HSE06 gives a single oxygen vacancy near the interface between (100)-oriented orthorhombic Hf0.5Zr0.5O2 and the amorphous SiO2 beneath it (4.5 Å into orthorhombic Hf0.5Zr0.5O2 from interface 1, site bonded to 2 Hf + 1 Zr) (remark: one site in one model; shallow levels aren't counted) a stable charge with the Fermi level at the VBM of orthorhombic Hf0.5Zr0.5O2 of 2 e and a stable charge with the Fermi level at the CBM of orthorhombic Hf0.5Zr0.5O2 of 0.00 e.